DFT results

[HSE06+D3] CFC-13 (Cmc21), at 2 gigapascals: calculated band gap = 8.80 eV
[DD-r²SCANH] KAg3ZrSe4 (P-43m): calculated band gap = 2.75 eV
[HSE06 hybrid DFT] scheelite-type erbium orthovanadate: calculated band gap = 4.25 eV
[optB86b-vdW] In2AlPSb2 (P3m1), using the In2AlAsSb2 cell parameters: calculated band gap = 0.00 eV